Computed values

r2SCAN ΔSCF run on amorphous InGaZnO4 of low density (5.53 g/cm³), Zn atom (neighbours O at 1.90 and 1.96 Å; H at 1.55 Å; nearest metal Zn at 2.98 Å; 1.55 Å from the defect) at an O vacancy holding two H (charge 0; as two H on metals; the missing O was bonded to 3 In and 1 Ga; nearest metals Ga at 1.9 Å, In at 2.3 Å, In at 2.4 Å, In at 2.8 Å and Zn at 3.3 Å) (remark: not checked against measurements; a learned potential made the glass; includes a lasting rearrangement of the glass) finished: zinc 2p core-level binding energy minus its mean value in the film without defects = 0.49 eV
finite-field PBEsol run on α-cristobalite SiO2(101) surface with 4.9 single silanol groups per nm², those unreacted O-H bonds that were held in place (5 per cell) around the step O-SiMe3* + ZnEt2 → O-ZnEt* + SiMe3Et (earlier: SiMe3(NMe2) binds at O-H and loses NMe2 as HNMe2), cell area 1.6 nm² (remark: not checked against measurements; each bond is taken as a local mode) finished: ΣI_IR of their stretches (before the step, E ∥ surface normal) = 32 km/mol
HISS run on diamond-cubic Ge in Fd-3m, vacancy of Ge next to interstitial O, net spin 0 μB at charge 0 and 1 μB at charge -1 (remark: such values missed their lab check) finished: vertical emission energy for radiative capture of an electron by the defect in charge state 0 = 0.50 eV, vertical photoionization energy for electron emission from charge state -1 = 0.75 eV, E_em^vert (h⁺ capture, initial q = -1) = 0.31 eV, vertical photoionization energy for hole emission from charge state 0 = 0.56 eV
DFT-r2SCAN run on Be on Ta's site in amorphous Ta4N, mean over sites (remark: not checked against measurements; a learned potential made the glass; some hops differ from the host atom's; sites were chosen for an easy hop of the host's atom) finished: impurity–vacancy binding energy with a neighboring V_Ta (positive values mean attraction) = -0.17 eV, vacancy-mechanism activation energy referenced to Ta self-diffusion, ΔE_m − E_b with E_b positive for attraction = 0.11 eV
HISS run on V_Ge near the SiO2/Si0.25Ge0.75(001) interface (Si0.25Ge0.75 strain-relaxed), 6.1 Å from interface 2 on the Si0.25Ge0.75 side, at a site with 3 Ge and 1 Si nearest neighbours (remark: one site in one model; one charge is only metastable; a nearby site is lower; a lower state of another sort isn't counted; the same calculation in HSE06 missed its lab check) finished: E(-2/-3) − E_V, with E_V of Si0.25Ge0.75 = 1.15 eV
TASK run on an O vacancy near the interface of HfO2/SiO2 on Si(001) (model 2), 1.1 Å into the amorphous HfO2 from interface 3, the second interface of SiO2 with HfO2, at a site bonded to 2 Hf + 1 Si (remark: one site in one model; includes a wider rearrangement of the stack; not converged with the cell's size; a lower structure may be missing; the same calculation in HSE06 missed its lab check) finished: effective correlation energy U (negative for negative-U behavior), charge state +1 = -2.75 eV
rev-vdW-DF2 on r2SCAN+rVV10 geometries run on Si44O66 model of amorphous SiOₓ with x = 1.5, reaction Si-Si + HCl → Si-Cl + H-Si of one molecule with one Si-Si bond, for a typical Si–Si bond of 2.33 Å, with 3 O and 1 Si neighbors on the attacked atom and 1 O and 3 Si on the leaving atom, whose other bonds make angles of 104°, 108° and 114° with this bond (remark: the same calculation in r2SCAN+rVV10 missed its lab check on reaction energies; the glass is a bond-switching model) finished: overall reaction energy from the free gas molecule and guest-free glass to the product (negative if downhill) = 0.26 eV
r2SCAN+rVV10 run on bare Cu(111), band of the rock of CH3 bonded to N (the highest in wavenumber of 3 such; one mode per cell) at the reacting site after the step SiMe3(NMe2) → SiMe3* + NMe2*, 0.9 nm² cell (remark: not checked against measurements; the product may have lower forms) finished: out-of-plane IR intensity per cell = 1.7 km/mol